Crystal, System, Theory, Remark, E(pre-reaction complex) − E(empty glass) − E(free molecule) [eV]
amorphous SiO2 with one OH group to six Si (modelled as Si36O75H6), "reaction Si-O + CH3OH → Si-OCH3 + H-O of one molecule with one Si-O bond, at one 1.64 Å bond picked as typical, with the attacked Si bonded to 4 O, and the leaving O to 2 Si at an angle of 132° to the bond", PBE0-D3(BJ) on r2SCAN+rVV10 geometries, not checked against measurements; the glass is a bond-switching model; includes a lasting rearrangement of the glass, -0.40
amorphous hydrogenated silicon with 10 at.% hydrogen content (simulated as H12Si108), "reaction Si-Si + HCl → Si-Cl + H-Si of one molecule with one Si-Si bond, bond length 2.29 Å at one typical site, Si under attack bonded to 1 H and 3 Si, leaving Si to 4 Si, inclined 103°, 113° and 123° to the bond", r2SCAN+rVV10, not checked against measurements; a learned potential made the glass; some cells of the glass have a lower form, 0.90
hydrogenated amorphous silicon carbonitride (SiCN:H) with 21% H (modelled as Si46N32C26H28), "reaction Si-H + HCl → Si-Cl + H2 of one molecule with one Si-H bond, at one 1.49 Å bond picked as typical, with the attacked Si bonded to 1 H, 1 N and 2 C, and the leaving H to 1 Si", r2SCAN+rVV10, not checked against measurements; the glass is a bond-switching model; other bonds change too; this glass's gap and easiest reactions may be those of defects, 0.71
organosilicate glass (SiCOH) with CH3/Si = 1 (Si22C22O33H66 model), "reaction Si-CH3 + CH3OH → Si-OCH3 + CH4 of one molecule with one Si-CH3 bond, at one 1.85 Å Si–C linkage selected for a low-energy final state, target Si bonded to 3 O and 1 C, leaving C to 3 H and 1 Si, with Si–C–X angles of 111°, 111° and 112°", PBE0-D3(BJ) on r2SCAN+rVV10 geometries, not checked against measurements; the glass is a bond-switching model, 0.01
"phosphosilicate glass (P/Si molar ratio 0.125, simulated as Si32P4O74)", "reaction Si-O + H2S → Si-SH + H-O of one molecule with one Si-O bond, for one representative 1.61 Å Si–O bond, attacked Si coordinated by 4 O, leaving O by 2 Si, Si–O–Si angle 158°", rev-vdW-DF2 on r2SCAN+rVV10 geometries, not checked against measurements; the glass is a bond-switching model, -0.14
porous OSG (SiCOH) network of composition Si27C18O45H54 with three Si atoms for every two methyl groups, "reaction Si-CH3 + H2S → Si-SH + CH4 of one molecule with one Si-CH3 bond, at one 1.84 Å bond picked as typical, with the attacked Si bonded to O at 1.62, O at 1.62, O at 1.64 and C at 1.84 Å, and the leaving C to H at 1.09, H at 1.09, H at 1.10 and Si at 1.84 Å at angles of 111°, 111° and 111° to the bond", r2SCAN+rVV10, not checked against measurements; the glass is a bond-switching model, -0.34
amorphous phase of Ta3N5, "reaction Ta-N + H2 → Ta-H + H-N of one molecule with one Ta-N bond, one representative bond, d(Ta–N) = 2.18 Å, forming ∠Ta–N–Ta = 92° and 95°, attacked Ta bound to 6 N, leaving N to 3 Ta", r2SCAN+rVV10, not checked against measurements; a learned potential made the glass; the search is unsure in glasses with a metal, 1.39
"BSG (Si30B8O72, B:Si = 4:15)", "reaction Si-O + NH3 → Si-NH2 + H-O of one molecule with one Si-O bond, for one representative 1.61 Å Si–O bond, attacked Si coordinated by 4 O, leaving O by 2 Si, Si–O–Si angle 144°", PBE0-D3(BJ) on r2SCAN+rVV10 geometries, not checked against measurements; the glass is a bond-switching model, -0.37
"amorphous Si40O70 (SiOₓ, x = 1.75)", "reaction Si-O + HCl → Si-Cl + H-O of one molecule with one Si-O bond, single site selected for low ETS, d(Si–O) = 1.65 Å, θ(Si–O–Si) = 135°, attacked Si bonded to 3 O + 1 Si, leaving O to 2 Si", r2SCAN+rVV10, not checked against measurements; the glass is a bond-switching model, -0.33
borophosphosilicate glass with three B and two P to 14 Si (modelled as Si28B6P4O75), "reaction Si-O + CH3OH → Si-OCH3 + H-O of one molecule with one Si-O bond, at one 1.63 Å bond picked for a low transition state, with the attacked Si bonded to 4 O, and the leaving O to 1 P and 1 Si at an angle of 151° to the bond", r2SCAN+rVV10, not checked against measurements; the glass is a bond-switching model, -0.66
amorphous HfSiO4, "reaction Hf-O + CH3OH → Hf-OCH3 + H-O of one molecule with one Hf-O bond, at one 1.98 Å bond picked for a low transition state, with the attacked Hf bonded to 6 O, and the leaving O to 1 Si and 1 Hf at an angle of 142° to the bond", rev-vdW-DF2 on r2SCAN+rVV10 geometries, not checked against measurements; a learned potential made the glass; other bonds change too; the search is unsure in glasses with a metal, -0.69
amorphous phase of GeSe2, "reaction Ge-Se + H2S → Ge-SH + H-Se of one molecule with one Ge-Se bond, for one representative 2.36 Å Ge–Se bond, attacked Ge coordinated by 4 Se, leaving Se by 2 Ge, Ge–Se–Ge angle 102°", PBE0-D3(BJ) on r2SCAN+rVV10 geometries, not checked against measurements; a learned potential made the glass, 0.22
amorphous phase of Y2Si2O7, "reaction Si-O + NH3 → Si-NH2 + H-O of one molecule with one Si-O bond, one site chosen for a low-lying TS, bond length 1.61 Å, attacked Si neighbors: 4 O, leaving O neighbors: 1 Si + 2 Y, angles to the bond: 120°, 130°", r2SCAN+rVV10, not checked against measurements; a learned potential made the glass; other bonds change too; the search is unsure in glasses with a metal, -0.82
amorphous HfAl2O5, "reaction Hf-O + NH3 → Hf-NH2 + H-O of one molecule with one Hf-O bond, at one 2.12 Å bond picked as typical, with the attacked Hf bonded to 6 O, and the leaving O to 2 Al and 1 Hf at angles of 117° and 132° to the bond", r2SCAN+rVV10, not checked against measurements; a learned potential made the glass; other bonds change too; the search is unsure in glasses with a metal, 0.35
amorphous phase of GeSe, "reaction Ge-Se + NH3 → Ge-NH2 + H-Se of one molecule with one Ge-Se bond, single site selected for low ETS, d(Ge–Se) = 2.43 Å, θ(Ge–Se–Ge) = 94°, attacked Ge bonded to 2 Se + 2 Ge, leaving Se to 2 Ge", rev-vdW-DF2 on r2SCAN+rVV10 geometries, not checked against measurements; a learned potential made the glass, -0.41
normal-density amorphous SiO2 generated by bond switching, "reaction Si-O + H2 → Si-H + H-O of one molecule with one Si-O bond, single reaction site picked for a low TS: breaking bond 1.64 Å, first shell of attacked Si 4 O, first shell of leaving O 2 Si, angle at leaving atom 129°", PBE0-D3(BJ) on r2SCAN+rVV10 geometries, not checked against measurements; the glass is a bond-switching model, -0.13